Calculated properties

Task: estimate the HSE06-D3(BJ)//r2SCAN+rVV10 result for a neutral As atom on Sb's site in clean (110) face of GaSb (1.58 nm² cell) (remark: r2SCAN+rVV10 missed its lab check).
Answer: ΔE_seg(L6→L1, the top layer), negative for favourable segregation 0.02 eV, E_seg (layer 6 → layer 2), negative if favorable -0.06 eV, subsurface segregation energy from layer 6 to layer 3, negative if favored 0.03 eV and fourth-layer segregation energy, referenced to the sixth layer, negative if favourable 0.00 eV

Q: What does rev-vdW-DF2//r2SCAN+rVV10 give for a neutral S atom on Si's site in Cl-terminated Si(110) (1.25 nm² cell) (remark: r2SCAN+rVV10 missed its lab check; includes a rearrangement of the surface; includes the strain of a crowded layer; other bonds change too; the dopant has lost some of that site's bonds)?
A: The ΔE_seg(L6→L1, the top layer), negative for favourable segregation is -0.51 eV.

Q: What does r2SCAN+rVV10 give for a neutral O atom on As's site in clean (110) face of AlAs (1.36 nm² cell) (remark: this method missed its lab check; includes a rearrangement of the surface; the dopant has lost some of that site's bonds)?
A: The ΔE_seg(L6→L1, the top layer), negative for favourable segregation is -1.12 eV, the E_seg (layer 6 → layer 2), negative if favorable is -0.67 eV, the subsurface segregation energy from layer 6 to layer 3, negative if favored is 0.00 eV and the fourth-layer segregation energy, referenced to the sixth layer, negative if favourable is 0.01 eV.